RPBE//rev-vdW-DF2 predicts that adsorbed NO on Ru(0001) bearing 1.3 preadsorbed 1,5-cyclooctadiene (cod) molecules per nm² (1.59 nm² cell, cod: 1,5-cyclooctadiene) (remark: the same calculation in rev-vdW-DF2 missed its lab check on clean surfaces) has an adsorption energy (negative if bound) of -2.29 eV.